Computed values

LC-ωPBE-D3(BJ)/SMD//B3LYP-D4 run on the aqueous reaction H3PO4 + Si(OH)3(OB(OH)2) → Si(OH)3(OP(O)(OH)2) + B(OH)3, undissociated molecules at 1 mol/L in pure water, no explicit solvent (remark: checked against only a few measurements) finished: ΔrG(25 °C) = -5.1 kJ/mol
r²SCAN-D4/SMD//B3LYP-D4 run on the aqueous reaction H3PO4 + InCl2(SbH2)(H2O) → P(O)(OH)2(OInCl2(H2O)) + SbH3, undissociated molecules at 1 mol/L in pure water, no explicit solvent (remark: checked against only a few measurements) finished: ΔrG(25 °C) = 28.3 kJ/mol
LC-ωPBE-D3(BJ)/SMD//B3LYP-D4 run on the aqueous reaction SiF2(OSiH3)2 + NH3 → SiF2(NH2)(OSiH3) + SiH3(OH), undissociated molecules at 1 mol/L in pure water, no explicit solvent (remark: checked against only a few measurements) finished: ΔrG(25 °C) = 39.4 kJ/mol
ωB97M-V/SMD//B3LYP-D4 run on H2O + SiH2(GeH3)2 → SiH(OH)(GeH3)2 + H2 (in water), 1 mol dm⁻³ in pure water, undissociated forms, no explicit solvent (remark: checked against only a few measurements) finished: ΔrG(25 °C) = -44.1 kJ/mol, electronic reaction energy = -31.4 kJ/mol
r²SCAN-D4/SMD//B3LYP-D4 run on SiF(OSiH3)3 + NH3 → SiF(NH2)(OSiH3)2 + SiH3(OH) (in water), 1 mol dm⁻³ in pure water, undissociated forms, no explicit solvent (remark: checked against only a few measurements) finished: ΔrG(25 °C) = 45.3 kJ/mol
LC-ωPBE-D3(BJ)/SMD//B3LYP-D4 run on solution-phase reaction Si(OH)3(NHCH3) + H3PO4 → CH3(NH2) + Si(OH)3(OP(O)(OH)2) with water as the solvent, 1 mol dm⁻³ in pure water, undissociated forms, no explicit solvent (remark: checked against only a few measurements) finished: ΔrG(25 °C) = -42.0 kJ/mol
DLPNO-CCSD(T)/CBS//B3LYP-D4 plus ωB97M-V/SMD solvation run on HF + SiHF3 → SiF4 + H2 (in water), 1 mol dm⁻³ in pure water, undissociated forms, no explicit solvent (remark: checked against only a few measurements; the continuum hydrates HF too weakly) finished: ΔrG(25 °C) = -99.8 kJ/mol
PBE0-D3(BJ)/SMD//B3LYP-D4 run on HF + Si(OH)2(OSiH3)(CH2CH2CH2NH2) → SiF(OH)2(CH2CH2CH2NH2) + SiH3(OH) (in water), 1 mol dm⁻³ in pure water, undissociated forms, no explicit solvent (remark: checked against only a few measurements; the continuum hydrates HF too weakly) finished: ΔrG(25 °C) = -24.4 kJ/mol
DLPNO-CCSD(T)/CBS//B3LYP-D4 plus ωB97M-V/SMD solvation run on aqueous reaction H8N4Si2 (SMILES N[Si]1(N)N[SiH2]N1) + H3PO4 → Si(NH2)2(NHSiH2NH2)(OP(O)(OH)2), 1 mol dm⁻³ in pure water, undissociated forms, no explicit solvent (remark: checked against only a few measurements) finished: ΔrG(25 °C) = -124.7 kJ/mol
LC-ωPBE-D3(BJ)/SMD//B3LYP-D4 run on reaction H2O + Ge(OH)3(OGe(OH)3) → 2 Ge(OH)4 in aqueous solution, 1 mol dm⁻³ in pure water, undissociated forms, no explicit solvent (remark: checked against only a few measurements) finished: ΔrG(25 °C) = -6.9 kJ/mol
r²SCAN-D4/SMD//B3LYP-D4 run on the aqueous reaction Si(OH)3(CH3) + H3PO4 → CH4 + Si(OH)3(OP(O)(OH)2), undissociated molecules at 1 mol/L in pure water, no explicit solvent (remark: checked against only a few measurements) finished: ΔrG(25 °C) = -95.3 kJ/mol
r²SCAN-D4/SMD//B3LYP-D4 run on the aqueous reaction HF + Sn(OH)3(OGa(OH)2(H2O)) → Ga(OH)3(H2O) + SnF(OH)3, undissociated molecules at 1 mol/L in pure water, no explicit solvent (remark: checked against only a few measurements; the continuum hydrates HF too weakly) finished: ΔrG(25 °C) = -25.0 kJ/mol